{"compound": "CaLaPdZn2", "space_group": "Imm2", "system": "-1.2% biaxial strain in the (100) plane", "method": "SevenNet-l3i5 (machine-learned potential)", "E(ε) − E(0) [meV atom⁻¹]": 1.627, "average in-plane stress (tensile positive) [GPa]": -0.990}
{"compound": "SnPtS₂TeSe", "space_group": "C2/m", "system": "uniaxial [010] strain of +1.2%", "method": "r²SCAN+D3(BJ)", "E(ε) − E(0) [meV atom⁻¹]": 1.095, "uniaxial tensile stress (negative in compression) [GPa]": 1.214}